Computed values

Ag₂CdGeTe₃Se (space group Cm), (0 1 0)-oriented surface, CdGeTeSe-terminated, with AgTe beneath by r2SCAN+rVV10 → WF 5.24 eV